First-principles data

crystal, symmetry, case, method, remark, result
"dimerized (100) face of Si0.5Ge0.5 (2×1 reconstruction, every dimer atom singly H-terminated)", -, "reaction Si-H* + SiH3Me → Si-SiH2Me* + H2 (SiH3Me = methylsilane), in-plane cell area 1.22 nm²", ωB97M-V//r2SCAN+rVV10 with a CCSD(T) cluster correction, not checked against measurements; one random arrangement of the alloy; other bonds change too, "energy of the adsorbed products relative to the separated reactants -0.25 eV; reaction energy to the fully separated products, referenced to the separated reactants -0.20 eV; reaction energy for desorption of the gaseous product 0.06 eV"
Al3Hf, I4/mmm, "exchange of a host Al atom with a neighboring Al vacancy, initial site Al 2b, final site Al 4d, hop distance 2.96 Å, jump vector [0, -0.5, 0.25] in crystal coordinates, Strukturbericht D0_22", DFT-r2SCAN, not checked against measurements, energy barrier Eb 0.77 eV; reverse migration barrier 1.27 eV
reaction Ti(N(CH3)2)2Cl2(g) + 6 SiH3Cl(g) → TiSi2(s) + 2 CH3NCH2(g) + 4 SiCl2(g) + 10 H2(g), -, -, RPBE//rev-vdW-DF2, "this method missed its lab check, putting depositions too far uphill", "reaction energy (electronic) 7.79 eV; ΔG_rxn (200 °C, each gas at 1 bar) 1.65 eV; ΔG_rxn (300 °C, each gas at 1 bar) 0.55 eV; ΔG_rxn (400 °C, each gas at 1 bar) -0.57 eV"
Cu, Fm-3m, "randomly placed interstitial O atoms, 5.8 per 100 lattice sites", DFT-PBEsol, -, "g(EF), electronic density of states per atom at the Fermi level 0.31 states/(eV atom)"
gaseous C5F10O, -, name: perfluoro(3-methyl-2-butanone), binary-encounter-Bethe (BEB) theory on Hartree-Fock orbitals with an ωB97M-V threshold, not checked against measurements, total electron impact ionisation cross-section at 100 eV 16.0 Å²; total electron impact ionisation cross-section at 200 eV 15.3 Å²; total electron impact ionisation cross-section at 500 eV 10.4 Å²; total electron impact ionisation cross-section at 1000 eV 6.73 Å²
the gas-phase dissociation Si(NH2)(NMe2)3 → Si(NMe2)3 + NH2, -, -, B2GP-PLYP-D3(BJ)//ωB97X-D3(BJ), not checked against measurements, dissociation energy at 0 K 4.68 eV
N vacancy near the interface of Si3N4 on the polar faces of Al0.25Ga0.75N, -, "1.4 Å into the Al0.25Ga0.75N from interface 1, the metal face, (0001), of Al0.25Ga0.75N against Si3N4, total charge +2, reaction: H in the N vacancy → the vacancy + H on a nearby anion", r2SCAN + harmonic transition-state theory, one path at one site in one model; the products have a lower arrangement; only H's modes are counted; no tunnelling; not checked against measurements, H/D KIE for the reverse step at 125 °C 4.1; H/D KIE for the reverse step at 400 °C 2.5
6-atom molybdenum cluster supported on monolayer SnS2 in the 1T phase, -, "most stable structure located, not reacted with the substrate", DFT-PBEsol, "the same calculation in r2SCAN+rVV10 missed its lab check; a much lower form may have been missed; a larger cell may hold a lower, longer shape; rests on an intact structure that is metastable against reacting with the surface; the program warned about an electronic state", E_detach (one atom to an isolated adatom) 1.25 eV
the reaction NH3* + I* → NH2* + HI* on Al/Co-terminated CoAl(110), -, -, rev-vdW-DF2, not checked against measurements, "reaction energy relative to isolated adsorbed species, without coadsorbate interactions 1.84 eV"
"hydroxylated α-cristobalite SiO2(101) (single silanols, 4.9 OH/nm²)", -, "O atom (in C4H12NO3Si; bonded to 2 O) of the adsorbed product of the step O-SiMe2(NMe2)* + O3 → O-SiMe2(NMeCH2-OOOH)* (earlier: SiMe2(NMe2)2 binds at O-H and loses NMe2 as HNMe2), at a coverage of 0.61/nm²", r2SCAN+rVV10, the product may have lower forms, smallest bonded O–O distance 1.41 Å; longest O-O bond distance 1.47 Å; vertical position with respect to the top non-H surface atom prior to adsorption 2.2 Å
surface reaction CoCl2* + Si* → CoCl* + SiCl* on the Si-terminated CoSi2(111) surface, -, -, harmonic transition-state theory on r2SCAN+rVV10//rev-vdW-DF2, the same calculation in rev-vdW-DF2 missed its lab check on barriers, "log₁₀(k1/s⁻¹), forward step, per site with θ = 1 for each adsorbed reactant, T = 200 °C 6.6; log₁₀(k1/s⁻¹), forward step, per site with θ = 1 for each adsorbed reactant, T = 300 °C 7.7; log₁₀(k1/s⁻¹), forward step, per site with θ = 1 for each adsorbed reactant, T = 400 °C 8.5; log10 of the reverse rate coefficient in s⁻¹ per surface site at 300 °C, for unit coverages of the reacting species 4.2"
bare Ru(0001), -, "reaction Ru(chd)(CO)3 → Ru(chd)(CO)2* + CO* (Ru(chd)(CO)3 = tricarbonyl(1,3-cyclohexadiene)ruthenium) at a full inhibitor layer of butanal (bound by butanal → C4H7O* + ½ H2; 3.8 per nm²), less one molecule per cell,, 1.57 nm² cell", r2SCAN+rVV10, "not checked against measurements; the inhibitors move aside, over an unknown barrier; the top may be a constrained point on the way into the layer", "ETS relative to the separated reactants -0.22 eV; ΔE‡ shift of the TS level by the inhibitor (inhibited − uninhibited, best site on each) 3.84 eV"
wurtzite Ga0.75Sc0.25N with La on 8.33% of the cation sites, -, "stress-free, one quasi-random Ga32Sc12La4N48 cell, uniform polarization reversal through the layered hexagonal structure", HSE06 on r2SCAN+rVV10 geometries, not checked against measurements, barrier height for polarization switching 261.1 meV per formula unit
InGaZnO4 in a low-density amorphous state at 5.24 g/cm³, -, "O atom (bonded to 1 In and 2 Ga; 3.05 Å from the defect) at an O vacancy holding one H (charge -1; as H on metal; the missing O was bonded to 2 In and 2 Zn; nearest metals In at 1.7 Å, Zn at 1.8 Å, In at 2.1 Å, Zn at 2.3 Å and Ga at 3.4 Å)", HSE06 on r2SCAN geometries, "such values missed their lab check; a learned potential made the glass; it may ionize in a larger cell; metals trap two of the electrons, and in HSE06 such forms are almost never as stable as charge +1", oxygen-17 quadrupolar coupling C_Q 5.22 MHz
W, Im-3m, "Ge on W's site at the 1/2⟨111⟩ edge dislocation, Burgers vector 1/2⟨111⟩, line along ⟨112⟩, glide plane (110), one defect per 7.7 Å of line", DFT-PBEsol, the same calculation in r2SCAN missed its lab check, binding energy to the dislocation (positive = attractive) 1.24 eV
NiAl, Pm-3m, "in shear on (110) along [001], other stresses relaxed", DFT-r2SCAN, past the first instability in r2SCAN, relative volume change at 21% shear strain 3.2 %; relative volume change at 24.5% shear strain 4.1 %; relative volume change at 28% shear strain 5.0 %; relative volume change at 31.5% shear strain 6.0 %
wurtzite Ga0.75Sc0.25N with Al on 16.7% of the cation sites, -, "stress-free, one quasi-random Ga28Sc12Al8N48 cell, uniform polarization reversal through the layered hexagonal structure", r2SCAN+rVV10, -, spontaneous polarization Ps (half the switched charge along c) 120.6 μC cm⁻²; mean anion travel with respect to the cation sublattice 1.186 Å; path-averaged Z* per anion -3.00 e
amorphous In-Ga-Zn-O (In:Ga:Zn = 1:2:1), -, "random atom, defect-free", r2SCAN ΔSCF, not checked against measurements; a learned potential made the glass, "ΔEB(O 1s) relative to the O average in the defect-free film (mean of the 3 sites coordinated to 1 In, 2 Ga and 1 Zn) 0.55 eV; ΔEB(O 1s) relative to the O average in the defect-free film (mean of the 3 sites coordinated to 1 In, 1 Ga and 1 Zn) -0.18 eV; site-averaged Zn 2p CLS (8 sites, site BE minus mean Zn BE in the defect-free film) -0.06 eV; lowest of 8 site-resolved zinc 2p binding-energy shifts, with the zinc mean in the defect-free film taken as zero -0.42 eV; ΔBE(Zn 2p) relative to the Zn mean in the defect-free film (max of 8 sites) 0.21 eV; 1-standard-deviation spread of the Zn 2p XPS chemical shift over 8 sites 0.21 eV"
YNiIn2, Cmcm, "r2SCAN structure, axes a < c < b", r2SCAN + Boltzmann transport with a constant mean free path, not checked against measurements, "orbital magnetoresistance with the field perpendicular to the current (three-axis average, field × mean free path = 100 T nm) 1.5 %; orbital magnetoresistance with the field perpendicular to the current (three-axis average, field × mean free path = 1000 T nm) 29 %; orbital LMR at B × MFP = 100 T nm (mean of three axes) 0.42 %; orbital LMR at B × MFP = 1000 T nm (mean of three axes) 8.6 %"
the gas-phase oxidative addition Ir(acac)(CO) + CH4 → IrH(acac)(CH3)(CO), -, acac: acetylacetonate, ωB97M-V//ωB97X-D3(BJ), -, Eckart tunneling correction factor for the highest transition state at 100 °C 1; Eckart tunneling correction factor for the highest transition state at 200 °C 1; Eckart tunneling correction factor for the highest transition state at 300 °C 1; Eckart tunneling correction factor for the highest transition state at 400 °C 1
a free-standing (001) film of 6 cation layers cut from polar orthorhombic (Pca21) Hf0.5Zr0.5O2, -, "polar axis c, Hf and Zr in alternate planes, with 1 × (OH⁻ added on the positive face and H⁺ added on the negative face) per 26 Å² cell", r2SCAN+rVV10, not checked against measurements, average bond length d_avg of O coordinated to 2 metal atoms at the surface with negative polarization charge 2.01 Å; average Bader charge of 2-fold cation-coordinated oxygen at the negatively polarized surface -1.24 e; average bond length d_avg of O coordinated to 3 metal atoms at the surface with negative polarization charge 2.17 Å; average Bader charge of 3-fold cation-coordinated oxygen at the negatively polarized surface -1.35 e; mean bond length ⟨d⟩ between OH and its 2 cation neighbours on the face with negative bound charge 2.18 Å; mean q_Bader of OH bound to 2 cations (P− surface) -0.68 e
"aqueous conversion of [SrCl(H2O)7]⁺ (square antiprismatic, singlet) to [SrCl(H2O)5]⁺ (octahedral, singlet)", -, H₂O(l) used to balance the equation, r2SCAN-D4/SMD//B3LYP-D4 with no outer waters, not checked against measurements, "standard Gibbs energy change (ΔG°, 25 °C) 10.6 kJ mol⁻¹"
gas-phase dissociative electron attachment e⁻ + n-C5H12 → CH3CH2CH2CH2CH2 + H⁻, -, parent molecule: pentane, CCSD(T)//ωB97X-D3(BJ), not checked against measurements, thermochemical reaction threshold ΔE(0 K) 3.58 eV
Co (cobalt), P6_3/mmc, "(0001) cleavage through a layer of substitutional Ru on Co sites, Ru coverage 4.78 atoms nm⁻² or 1 per 4 primitive 1×1 cells, no net cell charge, cleavage through a 1.98 Å interlayer gap, Ru on the relaxed free surface after separation", DFT-PBEsol, -, WF (of the face with Ru) 5.23 eV
clean AlN(10-10), -, "surface Al atom (bonded to 3 N, and to N of the adsorbate; 0.1 Å below the adsorbate-free surface's top heavy atom) beside reacted SiMe3(NMe2) (split into C4H12NSi (on Al and N) and CH3 (on Al)), at a coverage of 1.08/nm²", PBEsol ΔSCF on r2SCAN+rVV10 geometries, "its lab check passed, but had no case like this; its calibration, in a metal, may not carry over; other products may be lower", Al 2p3/2 XPS binding energy referred to the vacuum level of the surface before adsorption and calibrated to a single measured peak 77.57 eV
CH2-bridged OSG (SiCOH) with CH2 at 25% of the bridging sites (modeled as Si32C16O48H32), -, "one NH3 molecule, TS structure, migration bottleneck in one model cell, d(center–nearest atom) = 1.92 Å in the pristine glass, shortest contact r(H···H) = 1.93 Å", r2SCAN+rVV10, "the glass is a bond-switching model; a lower path may be missing; the top is approximate, as no saddle converged", net Bader charge on the molecule 0.05 e; internuclear distance of the longest bond in the molecule 1.023 Å; maximum atomic displacement of the glass 1.57 Å; E_strain (glass) 1.43 eV
rearranged bare monoclinic HfO2(001) after replacement of 2.8 O/nm² with 2 Cl each, -, "reaction O(surface) + 2 HCl(g) → 2 Cl(surface) + H2O(g), 1.05 nm² slab cell", r2SCAN+rVV10, "not checked against measurements; a rebuilt layer, which a real surface needn't reach", average reaction energy from zero to this coverage -2.00 eV; mean energy change of the reaction on going from 0.9 nm⁻² to this coverage -1.49 eV
Fe single atom on free-standing 1H-phase MoS2 monolayer with one Nb dopant occupying one Mo site, -, -, HSE06+rVV10 on r2SCAN+rVV10 geometries, the same calculation in r2SCAN+rVV10 missed its lab check, E_sheet + E_free atom − E_sheet+atom at the most stable site 3.06 eV; energy at the most stable site relative to an adatom on the pristine sheet -2.02 eV
elementary step CCCCC* → CCC* + C2* on Ni-terminated δ-phase Ni2Si(100) (b < a < c setting), -, -, optB88-vdW//rev-vdW-DF2, not checked against measurements, "reaction energy relative to isolated adsorbed species, without coadsorbate interactions 0.52 eV"
added Ga atom in a-InGaZnO4, -, "defect charge +3, ensemble average over cells", r2SCAN+rVV10 on r2SCAN geometries, not checked against measurements; a learned potential made the glass, "effective migration barrier over 10 Å, measured from the lowest site 2.87 eV"
gaseous MoHCl3(NCMe)2, -, NCMe: acetonitrile, PBE0-D3(BJ), -, "dipole moment μ 10.88 D; energy of the highest occupied molecular orbital -5.81 eV; theoretical H-L gap 3.49 eV; E_ZPE 277.3 kJ mol⁻¹; standard molar entropy S°_m(298 K) 543 J/(mol K); strongest infrared absorption peak, harmonic wavenumber 353 cm⁻¹"
amorphous Al2O3 with 7.2 OH per nm², -, "trimethylamine adsorbed, 1.11 nm² cell", ωB97M-V//r2SCAN+rVV10, not checked against measurements; one patch of a glass that a learned potential made; the slab has a lower form, molecular adsorption energy (negative if bound) -1.50 eV